DFT results

ScAgAlSn (Pmmm), on the lattice of ScAgGaSn by HSE06 => lowest optical phonon at the zone centre (negative if imaginary) 58.29 cm⁻¹
MgZrIrMn (No. 216) by PBEsol => lowest optical phonon at the zone centre (negative if imaginary) 124.2 cm⁻¹
Eu$_4$Pt (No. 10) by HSE06 => lowest optical phonon at the zone centre (negative if imaginary) 19.73 cm⁻¹
Ni2CuAl2 (P3m1) by PBEsol => lowest optical phonon at the zone centre (negative if imaginary) 140.0 cm⁻¹, resistivity from phonons at 300 K (in the basal plane) 9.261 μΩ cm, resistivity from phonons at 300 K (along c) 20.70 μΩ cm, electron-phonon coupling constant λ 0.401, electrons' mean free path at 300 K 7.706 nm
Rh$_5$Pt (No. 123), in the unit cell of Pd$_5$Pt by r2SCAN => lowest optical phonon at the zone centre (negative if imaginary) 71.76 cm⁻¹
Zr$_3$S$_2$Se$_4$ (No. 164), (0001) biaxial strain, ε = -2% by rVV10 => lowest optical phonon at the zone centre (negative if imaginary) 22.16 cm⁻¹
CdZn$_3$S$_4$ (No. 160) by r2SCAN => lowest optical phonon at the zone centre (negative if imaginary) 41.48 cm⁻¹, mean lattice thermal conductivity at 300 K 10.38 W/(m K), lattice thermal conductivity across the c axis at 300 K 11.79 W/(m K), mean lattice thermal conductivity at 300 K with a single isotope of each element 10.92 W/(m K)
In$_2$GaAsBi$_2$ (No. 119) by PET-MAD-S 1.6 (machine-learned potential) => lowest optical phonon at the zone centre (negative if imaginary) 37.60 cm⁻¹
Na$_2$GeTeO$_6$ (No. 148) by CAM-B3LYP+SOC => lowest optical phonon at the zone centre (negative if imaginary) 90.29 cm⁻¹
HfNbGaC (No. 164) by PBEsol => lowest optical phonon at the zone centre (negative if imaginary) 66.82 cm⁻¹, resistivity from phonons at 300 K (in the basal plane) 34.84 μΩ cm, resistivity from phonons at 300 K (along c) 35.28 μΩ cm, electron-phonon coupling constant λ 0.295, electrons' mean free path at 300 K 8.350 nm
Hf$_2$TaInC (No. 123) by PET-OMat-S (machine-learned potential) => lowest optical phonon at the zone centre (negative if imaginary) 86.30 cm⁻¹
Ni$_2$Cu$_2$Al (No. 139), (001) biaxial strain, ε = -1% by PBEsol => lowest optical phonon at the zone centre (negative if imaginary) 163.2 cm⁻¹